Computed values

formula  space group  system  method  remark  principal component of A(¹⁷O) with the smallest absolute value [MHz]  ¹⁷O HFC principal value A_ii (second largest in magnitude) [MHz]  principal component of A(¹⁷O) with the largest absolute value [MHz]  core-polarisation term of the isotropic ¹⁷O HFCC [MHz]
monoclinic HfO2  P21/c  Bi on Hf's site, charge 0, spin 1/2, about C1 symmetry, nucleus: O with 3 Hf at 2.15 to 2.22 Å, 1 Bi at 2.26 Å and 1 O at 2.47 Å, 2.26 Å from the atom with the most spin  HSE  this charge is never the stable one  -36.4  -36.5  -104  18.6